a single W adatom on Si(111), with one CH3 on each top Si atom (unreacted with the surface) was studied in r²SCAN+rVV10 (remark: this method missed its lab check; rests on an intact structure that is metastable against reacting with the surface), where its energy gain on adsorption of an isolated atom, E(slab) + E(free atom) − E(adatom/slab) equals 0.27 eV.
an adsorbed Mo monomer on clean θ-TaN(0001) (Ta-terminated) (without surface reaction) was studied in DFT (PBEsol) (remark: the same calculation in r2SCAN+rVV10 missed its lab check), where its energy gain on adsorption of an isolated atom, E(slab) + E(free atom) − E(adatom/slab) equals 5.90 eV.
Within DFT (PBEsol), In/α-Al2O3(0001) (single adatom, clean surface) (without surface reaction) (remark: the same calculation in r2SCAN+rVV10 missed its lab check) is found to have an energy gain on adsorption of an isolated atom, E(slab) + E(free atom) − E(adatom/slab) of 1.63 eV.
Within DFT (PBEsol), a single Al adatom on bare monoclinic HfO2(-111) (unreacted with the surface) (remark: the same calculation in r2SCAN+rVV10 missed its lab check; rests on an intact structure that is metastable against reacting with the surface) is found to have an energy gain on adsorption of an isolated atom, E(slab) + E(free atom) − E(adatom/slab) of 2.38 eV.